DFT results

## gas-phase reaction CdMe2 + HF → CdMeF + CH4
CCSD(T)//PBE0-D3(BJ) results
remark: not checked against measurements; the barrier from the reactants' complex may be much higher
one-step activation enthalpy at 298 K relative to the separated reactants: 47.6 kJ mol⁻¹

## vacancy-compensated Pbcn-HfO2 containing 3.12 at.% La and 3.12 at.% Gd on a cation basis with 1.56% of its O sites empty, fully relaxed Hf30LaGdO63 supercell, one special quasi-random structure
r²SCAN+rVV10 results
remark: not checked against measurements
minimum pseudocubic lattice parameter: 4.960 Å
intermediate pseudocubic lattice parameter: 5.212 Å
longest pseudocubic lattice constant: 5.661 Å

## 4H-silicon carbide, substitutional B impurity at the Si site (B_{Si}), energetically preferred configuration in each charge state
HSE06 results
remark: not checked against measurements
lowest principal value of the defect elastic dipole, q = -1, Fermi energy at the valence-band maximum (expansion positive): -10.5 eV
middle eigenvalue of the elastic dipole tensor, charge state -1, EF at the valence band maximum (positive for lattice expansion): -10.5 eV
maximum eigenvalue of the elastic dipole tensor Pij for q = -1 and EF = E_VBM (positive = expansive): -6.1 eV

## bare Mo(110) versus α-cristobalite SiO2(101) with 4.9 Cl per nm², initial uptake of Mo(CO)6 with no inhibitor, partial pressure of the precursor: 10 Pa
transition-state theory on rev-vdW-DF2//r²SCAN+rVV10 (no better than guessing on published processes) results
remark: this method missed its lab check on sticking probabilities; first steps on ideal surfaces, not a film's selectivity; this approach missed its lab check on selectivity; uptake on Mo(110) may be too high
log10 of the uptake rate on Mo(110) over that on chlorinated cristobalite (150 °C): 17.6
log10 of the uptake rate on Mo(110) over that on chlorinated cristobalite (250 °C): 14.8
log10 of the uptake rate on Mo(110) over that on chlorinated cristobalite (350 °C): 12.8

## Si2ON2 (space group Cmc21), vanadium (V, which isn't a vacancy) on Si's site
HSE06 results
remark: this method missed its lab check on levels
emission bandwidth at 300 K for hole capture by a center of charge -1: 0.75 eV

## GeH4 as a crystalline solid, molecules packed in space group P212121, Z(primitive) = 4
rev-vdW-DF2 results
remark: this method missed its lab check on differences between like compounds; probably too high, as the crystal has no thermal expansion or disorder
ΔS_sub(298 K, 1 bar): 108 J/(mol K)

## Ti substituting for Si at the asymmetric 82° grain boundary (-1 3 -2)/(-1 0 1) in C54 TiSi2, lowest arrangement found, 2.48 antisite atoms per nm², with a the shortest axis and c the longest
LAK + Landauer transport results
remark: the same calculation in r2SCAN missed its lab check on pure metals' clean boundaries; includes any change in the boundary's own structure
ΔγGB (specific resistance change from the clean GB): -0.071 fΩ m²

## surface reaction MoOBr4_ads → MoOBr3_ads + Br_ads on single-crystal Mo(111)
harmonic transition-state theory on RPBE//rev-vdW-DF2 results
remark: no saddle, as the path falls straight to the products; a reactant or product has no intact minimum; further bonds break past the saddle
300 °C reverse rate constant per site at unit coverages, log10(k/s⁻¹): 8.7

## NO on Si(111) terminated by one H atom per surface Si atom, coverage 0.87 per nm², reacted: its N on 2 Si, inserted into a surface bond, and in the surface 1 Si-Si bond opened
r²SCAN+rVV10 results
remark: not checked against measurements; other products may be lower
reactive adsorption energy relative to the gas-phase molecule (negative = exothermic): -0.45 eV

## amorphous InGaZnO4 quenched at 270 K/ps, O atom (bonded to 1 In and 2 Ga at 1.86 to 2.14 Å), pristine, quenched model 6
r²SCAN results
remark: such values missed their lab check; a learned potential made the glass
¹⁷O quadrupole coupling constant (C_Q): 4.72 MHz
ηQ: 0.54

## splitting of chemisorbed CH3CHNCH3 into adsorbed CH3CNCH3 and a hydrogen adatom on Al-terminated RuAl(100)
optB88-vdW//rev-vdW-DF2 results
remark: the same calculation in rev-vdW-DF2 missed its lab check
reaction barrier measured from the adsorbed reactant: 0.43 eV
saddle-point energy with respect to the gaseous reactant: -1.10 eV

## F in place of one Si atom in the top plane of the Si/Ti-terminated TiSi(210) surface, axes b < c < a, F relaxes off the site
BEEF-vdW on rescaled rev-vdW-DF2 geometries results
remark: the same calculation in rev-vdW-DF2 missed its lab check on pure metals
E_sub (F from HF(g) − ½H2(g), Si to Si(s)): -0.24 eV
E_seg (vs. equivalent site 5.0 Å deep, negative when this site is preferred): -1.80 eV

## magnesium- and hafnium-codoped wurtzite AlN, with 8.33% and 8.33% of cation sites occupied, respectively, (0001) film, +3% biaxial strain, one Al40Mg4Hf4N48 SQS, single-domain
PBEsol results
remark: not checked against measurements
e33 piezoelectric coefficient: 2.95 C/m2
e31 piezoelectric coefficient: -0.59 C/m2
e15 piezoelectric coefficient: -0.13 C/m2
effective e31 of a clamped film: -2.38 C/m2

## one K atom on a substrate-free 1T-HfS2 single layer with an isolated S vacancy in the upper atomic plane of S, saddle-point geometry for through-sheet diffusion
r²SCAN+rVV10 results
remark: the spin state depends on the k-mesh
μ_K (Hirshfeld): 0.00 Bohr magnetons
net magnetic moment (spin): 1 Bohr magnetons

## m-hafnium oxide, substitutional Hg impurity at the Hf site (Hg_{Hf}), spin magnetic moments of 0 and 1 μB in charge states +2 and +1, respectively
HISS results
remark: the host also self-traps holes; such barriers missed their lab check, and real ones can be far lower
classical barrier to hole trapping by the defect in charge state +1, from configuration-coordinate curves: 0.00 eV
Eb (Marcus), hole capture, q = +1: 0.00 eV

## non-crystalline SiBCN with 8 atom % H (represented by Si28B24N54C8H10), reaction B-C + H2O → B-OH + H-C of one molecule with one B-C bond, one typical scissile bond (1.55 Å), attack at B bearing 2 N and 1 C, leaving-group C attached to 2 B and 2 Si at 99°, 111° and 118° to the scissile bond
transition-state theory on r²SCAN+rVV10 results
remark: not checked against measurements; the glass is a bond-switching model; this glass's gap and easiest reactions may be those of defects; may be several orders of magnitude too high; no tunnelling or back reaction
log10 rate coefficient (s⁻¹, molecule already at the bond, 25 °C): -20.9
decadic logarithm of the rate in s⁻¹, normalised per bond, with the dissolved molecules in equilibrium with 1 bar of gas at 25 °C: -20.9

## a shorted capacitor of wurtzite ZnO (0001) between Ta-ended TaN(111) electrodes, 8 cation planes thick, rock-salt TaN strained to fit the film, single domain
r²SCAN+rVV10 results
remark: not checked against measurements; an interface reacted; carriers spilled into the film in r2SCAN+rVV10, so barriers and fields reflect a pinned band edge, not the interface
zero-field out-of-plane polarisation of the structure at the film centre, referenced to the layered hexagonal structure: 84.9 μC cm⁻²

## rock-salt-structured MgO with Mg-site Be substitution (3 in 16 f.u.), lowest-energy configuration in the search, zero-stress geometry, symmetry Cm
r²SCAN+rVV10 results
remark: not checked against measurements
O character of the VBM: 0.96
fractional contribution of oxygen to the conduction band edge: 0.49
fractional contribution of magnesium to the conduction band edge: 0.30
fractional contribution of beryllium to the conduction band edge: 0.21

## wurtzite cadmium sulfide, Ru at an interstitial site (Ru_{i})
r²SCAN+rVV10 results
nearest-neighbour distance dNN of Ru (neighbour: S), charge +3: 2.49 Å
nearest-neighbour distance dNN of Ru (neighbour: S), charge +2: 2.55 Å
nearest-neighbour distance dNN of Ru (neighbour: S), charge +1: 2.32 Å
nearest-neighbour distance dNN of Ru (neighbour: S), charge 0: 2.41 Å

## In-Ga-Zn oxide (amorphous, 1:3:6 metal atomic ratio), Zn atom (bonded to 4 O; 3.54 Å from the defect) at an O vacancy holding one H (charge +1; as H on metal; the missing O was bonded to 1 In, 1 Ga and 1 Zn; nearest metals Ga at 2.0 Å, Zn at 2.3 Å, In at 2.7 Å, Zn at 3.3 Å and Zn at 3.5 Å)
r²SCAN results
remark: such values missed their lab check; a learned potential made the glass; includes a lasting rearrangement of the glass
⁶⁷Zn NQCC (C_Q): 22.2 MHz
ηQ: 0.31

## CH3CH2OH adsorbed on Rh(111)
detailed balance with unit sticking on rev-vdW-DF2 results
remark: this method missed its lab check on binding energies
log₁₀ of the desorption rate coefficient in s⁻¹ at 200 °C: 8.9
log₁₀ of the desorption rate coefficient in s⁻¹ at 300 °C: 10.1
log₁₀ of the desorption rate coefficient in s⁻¹ at 400 °C: 11.0

## gaseous ZrF2(NMe2)2, name: bis(dimethylamido)difluorozirconium
ωB97M-V without VV10//ωB97X-D3(BJ) results
total dipole moment: 2.97 D

## wurtzite ZnO with lanthanum substituted on 4.17% of cation sites and a compensating cation-vacancy concentration of 2.08% of cation sites, fully relaxed Zn45La2O48 supercell, one special quasi-random structure
r²SCAN+rVV10 results
remark: this method missed its lab check
electronic dielectric constant in the basal plane: 4.30
out-of-plane optical dielectric constant (parallel to c): 4.39

## polar Pca2₁ phase of HfO2 with 3.12 cat.% Nb and N on 1.56% of anion sites, fully relaxed Hf31NbO63N supercell, one special quasi-random structure
r²SCAN+rVV10 results
remark: not checked against measurements
bulk modulus (Voigt–Reuss–Hill average): 228 GPa
GH: 121 GPa